Computed values

Calculations on the reaction O-H* + SiH2Cl2 → O-SiH2Cl* + HCl (first ligand exchange) on Si(100)-2×1 slab with one OH on every dimer atom on one side of the row and one H on every dimer atom on the other (slab area 1.18 nm² per cell) with transition-state theory on RPBE//r2SCAN+rVV10 (remark: r2SCAN+rVV10 missed its lab check on barriers) yield a log10 of the rate of crossing the barrier in s⁻¹ (from the gas at 1 Torr, per free site, 100 °C) of -13.0, a log10 of the rate of crossing the barrier in s⁻¹ (from the gas at 1 Torr, per free site, 200 °C) of -10.2, a log10 of the rate of crossing the barrier in s⁻¹ (from the gas at 1 Torr, per free site, 300 °C) of -8.4 and a log10 of the rate of crossing the barrier in s⁻¹ (from the gas at 1 Torr, per free site, 400 °C) of -7.1.
With transition-state theory on HSE06-D3(BJ)//r2SCAN+rVV10, we obtain for the etch step (*O)3GeF + H2O(g) → (*O)2GeF(OH) + *OH (H2O breaking the Ge-O back bond; Ge in place of the reacting Si atom) on α-cristobalite SiO2(101) at a single-silanol coverage of 4.9 groups/nm² (supercell cross-section 1.63 nm²) (remark: r2SCAN+rVV10 missed its lab check on barriers; a higher saddle may lie on the way) a log10 of the rate of crossing the barrier in s⁻¹ (from the gas at 1 Torr, per free site, 25 °C) of -11.0, a log10 of the rate of crossing the barrier in s⁻¹ (from the gas at 1 Torr, per free site, 250 °C) of -5.5, a log10 of the rate of crossing the barrier in s⁻¹ (from the gas at 1 Torr, per free site, 600 °C) of -2.5, a log10 of the rate constant of crossing the barrier in s⁻¹ (from the adsorbed state, 25 °C) of -10.8, a log10 of the rate constant of crossing the barrier in s⁻¹ (from the adsorbed state, 250 °C) of -1.1 and a log10 of the rate constant of crossing the barrier in s⁻¹ (from the adsorbed state, 600 °C) of 4.0.